Ca1 Cu4 Zn1 in Cmmm by vdW-DF-cx (remark: doubtful) → energy relative to the composition-weighted average of CaZn5 and CaCu5 in their P6/mmm forms -20.33 meV per atom